* MAX-phase Hf2SnN: DFT-r2SCAN wavelength at the reflectance minimum 620 nm, reflectivity at the dip 49 %
* La2FeZnN (P4/mmm): DFT-r2SCAN wavelength at the reflectance minimum 580 nm, reflectivity at the dip 49 %